Simulation summary

compound	symmetry	case	theory	remark	result	lab value
Mn2FeO6	-	nanosheet	DFT-PBEsol	not the ground state	computed E_gap 0.00 eV	-
monoclinic BaO6BrCl	Cc, #9	-	MACE-MPA-0+D3(BJ) (machine-learned potential)	-	lowest zone-centre optic mode frequency (negative when imaginary) 55.87 cm-1	-
B3 zinc(II) oxide	-	+1.6% uniaxial strain along [111]	GW (G0W0@PBE)	-	computed E_gap 1.62 eV	unstrained ZnO (zinc blende, F-43m): band gap = 3.27 eV
CdSeMoO6	-	sheet, +3% biaxial strain in its plane	DFT-PBEsol	-	hole conductivity effective mass (directional harmonic mean) 2.292 m_e; elastic strain energy 8.402 meV atom⁻¹; mean in-plane stress (σxx + σyy)/2 (negative in compression) 3.552 N/m	-
rhombohedral germanium carbide	R-3m, #166	-	PBE+D3(BJ)	-	hole conductivity effective mass (directional harmonic mean) 0.762 m_e	-
trigonal ordered WSe1.5Te0.5	P3m1, #156	+1% biaxial strain in the (0001) plane	PBE+D3(BJ)	-	conduction-band effective mass 0.48 m_e	-
1T-platinum diselenide	P-3m1, #164	-	vdW-DF-C09	-	lowest zone-centre optic mode frequency (negative when imaginary) 166.2 cm-1	-
rhombohedral ordered YSc0.5Al0.5N2	R-3m, #166	+0.5% biaxial strain in the (10-10) plane	DFT (LDA)	-	elastic strain energy 0.714 meV atom⁻¹; average in-plane stress (tensile positive) 1.941 GPa	-